| compound | system | theory | remark | result |
|---|---|---|---|---|
| InGaZnO₄ (amorphous, quench rate = 3 K/ps) | O atom (bonded to 1 In, 1 Ga and 2 Zn at 1.85 to 2.14 Å), quenched, defect-free, sample ID 3 | HSE06 on r2SCAN geometries | such values missed their lab check; a learned potential made the glass; the sign means little, as η is near 1 | ¹⁷O C_Q 2.39 MHz |
| amorphous SiO₂ surface carrying 4.1 × 10¹⁴ OH/cm² | band of the Si-O stretch of OH bonded to Si (mixed with the motion of the slab's own bonds; bend of OH bonded to Si; the higher in wavenumber of 2 such; one mode per cell) at the reacting site after the step O-H* + O-SiH3* → (O)2SiH2* + H2 (earlier: SiH3(NiPr2) binds at O-H and loses NiPr2 as HNiPr2), 1.5 nm² surface cell | r2SCAN+rVV10 | one small patch, and a learned potential made the glass; the product may have lower forms | mean bond length ⟨r⟩ of the stretching bonds 1.609 Å; longitudinal interatomic force constant (Cartesian IFC) of the bond 29.6 eV/Å²; band composition (share of the assigned motion) 38 % |